Computed values

Ir(111) with a quarter monolayer of O adsorbed at fcc hollows in a (2×2) pattern, surface Ir atom (bonded to H and 9 Ir; 1.2 Å below the adsorbate-free surface's top heavy atom) beside reacted pyridine (split into C5H4N (on Ir and O) and H (on Ir)), surface concentration Γ = 0.98 nm⁻² by PBEsol ΔSCF on r2SCAN+rVV10 geometries (remark: its lab check passed, but had no case like this; other products may be lower) => core-level Ir 4f7/2 binding energy (from the Fermi level, calibrated to one measured line) 60.63 eV, core-level Ir 4f7/2 binding-energy shift (relative to the substrate's own line) -0.17 eV